According to DFT (r2SCAN), Nd2O3 (Cmc21) has an E_form of -3.59 eV/atom. Experimentally, Nd2O3 (P-3m1) has a formation enthalpy of -1783 kJ/mol (298 K).

According to DFT (r2SCAN), Li2ZnGe (P63/mmc) has an E_form of -0.39 eV/atom.

At the DFT (r2SCAN) level, Na3V2O5 (P-1) shows an E_form of -2.29 eV/atom.

At the DFT (r2SCAN) level, BaSrSi2O6 (C2/c) shows an E_form of -3.20 eV/atom.

According to rev-vdW-DF2, TlCdO2Cl (P-3m1) has an E_form of -0.92 eV/atom.

According to DFT (r2SCAN), K2SnGe2O7 (C2/c) has an E_form of -1.94 eV/atom.

At the DFT (r2SCAN) level, Tl2AgScF6 (P-4m2) shows an E_form of -2.69 eV/atom.

According to r2SCAN+rVV10, CaTh2I6 (C2/m) has an E_form of -1.41 eV/atom.

At the DFT (PBE) level, Na3AlP2 (Ibam) shows an E_form of -0.54 eV/atom.

According to DFT (r2SCAN), GdPt2Pb (P63/mmc) has an E_form of -0.82 eV/atom.

At the r2SCAN+rVV10 level, TaSbI2F6 (P-1) (ISPIN = 1) shows an E_form of -2.48 eV/atom.

According to r2SCAN+rVV10, BeSbF5 (C2/m) has an E_form of -2.86 eV/atom.

According to DFT (r2SCAN), FrCsSe2 (R3m) has an E_form of -1.05 eV/atom.

According to DFT (r2SCAN), AgHgSCl (P21/m) has an E_form of -0.41 eV/atom.

At the DFT (r2SCAN) level, CaAl2 (P6/mmm) shows an E_form of -0.28 eV/atom. In experiments on CaAl2 (Fd-3m), the formation enthalpy is -100 kJ/mol.

At the DFT (r2SCAN) level, silver(II) sulfate (C2/c) shows an E_form of -1.01 eV/atom.